Computed values

At the r2SCAN, for one domain at 0 K level, Li2HF [P3m1] shows an absolute c-axis piezoelectric strain coefficient d33 of 39.3 pC/N.
According to r2SCAN+rVV10, for one domain at 0 K, K6HgSe4 [P63mc] has an absolute c-axis piezoelectric strain coefficient d33 of 37.6 pC/N.
At the a symmetry test for piezoelectricity level, Rb2CaSnF6 [R-3] shows an absolute c-axis piezoelectric strain coefficient d33 of 0.0 pC/N, a largest squared coupling factor of the longitudinal thickness mode of 0.0 %, a largest d33 over all crystal orientations of 0.0 pC/N, a piezoelectric coefficient e33 along the direction of its maximum of 0.00 C/m², a maximum effective transverse piezoelectric coefficient e31,f of 0.00 C/m² and a g33,max of 0 mV m/N.
According to r2SCAN, for one domain at 0 K, ZrTiO4 [Pca21] has an absolute c-axis piezoelectric strain coefficient d33 of 0.5 pC/N.
At the PBEsol, for one domain at 0 K level, calcium thioaluminate [#82] shows an absolute c-axis piezoelectric strain coefficient d33 of 0.0 pC/N.
According to r2SCAN, for one domain at 0 K, divanadium pentoxide [#33] has an absolute c-axis piezoelectric strain coefficient d33 of 15.1 pC/N.
At the r2SCAN, for one domain at 0 K level, Mg(IO3)2 [P21] shows an absolute c-axis piezoelectric strain coefficient d33 of 0.0 pC/N.
At the r2SCAN, for one domain at 0 K level, BiGaO3 [R3c] shows an absolute c-axis piezoelectric strain coefficient d33 of 16.6 pC/N.